Calculated properties

HSE06 gives rhombohedral Rb2KAu3Bi2 (space group No. 166) a computed minimum vertical band gap of 1.625 eV, an orientationally averaged effective hole mass (harmonic average) of 0.436 m₀, a modulus of rigidity (Hill average) of 5.43 GPa, a Young's modulus (Voigt–Reuss–Hill average) of 14.64 GPa, a single-crystal elastic constant C11 of 24.85 GPa and a single-crystal elastic constant C12 of 8.25 GPa.
r²SCAN predicts that cubic BaSrNb2O6 (space group No. 225) has a density of states within about 0.2 eV of the Fermi energy of 0.246 states/eV per atom.
r2SCAN+rVV10 gives trigonal LiSnAs (space group No. 156) (fixed LiSnP cell) a computed bandgap of 0.3 eV.
GGA-PBEsol predicts that tetragonal Hf2Ru (space group No. 123) has an atomic volume of 18 Å³ per atom.